First-principles data

Calculations on strontium yttrium tantalate(010) surface in P21/c, monoclinic (8.8 Å slab) with HISS+SOC yield an ionization energy of 7.06 eV.

Calculations on Hf substituting for Lu in M-type LuTaO4 in C2/c (1 in 4) with HSE06 hybrid DFT yield a length of lattice vector a of 6.867 Å, a cell length b of 10.74 Å, a c of 5.031 Å, an average of the 8 shortest interatomic distances from the doping site of 2.222 Å and a relative change in mean atomic volume of -1.928 %.

With HSE06 hybrid DFT, we obtain for In2Ga3PSb4 in R3m, rhombohedral (remark: doubtful: it includes the strain energy of another functional's geometry) an E_form of -0.20 eV per atom.

Calculations on a substitutional Ga impurity at the W site (next to 6 Se) in TaWSSe3 in P3m1, trigonal (1/6 substitution) with rVV10 yield a ΔE_sub of 3.10 eV.

With HSE06 hybrid DFT, we obtain for a substitutional O impurity at the F site (3-fold site) in Rb3LuF6 in C2/m, monoclinic (1/18 substitution) a computed largest spacing between adjacent energy levels near the Fermi level of 3.517 eV, a computed E_gap (HOMO-LUMO) of 3.517 eV, a total magnetic moment per cell of 1 Bohr magnetons and a maximum local spin moment of 0.893 Bohr magnetons.

With PET-OMat-S (machine-learned potential), we obtain for Pb2Si4CGe5 in R3 a modulus of rigidity (Hill average) of 8.35 GPa, an isotropic Young's modulus in the Voigt–Reuss–Hill (VRH) scheme of 23.83 GPa, a c11 of 84.30 GPa, a c12 of 45.41 GPa, a c13 of 39.04 GPa and a c33 of 74.54 GPa.

With r²SCAN+D3(BJ), we obtain for a neutral vacant F site in RaSnF6 in R-3, rhombohedral (24-atom host supercell) a computed largest spacing between adjacent energy levels near the Fermi level of 3.164 eV and a computed E_gap (HOMO-LUMO) of 1.200 eV.

Calculations on Ge substituting for Bi (8-fold site) in CuHf2Bi3 in P-4m2 (1 in 12) with DFT (PBEsol) yield a density of states within about 0.4 eV of the Fermi energy of 0.602 states/eV per atom.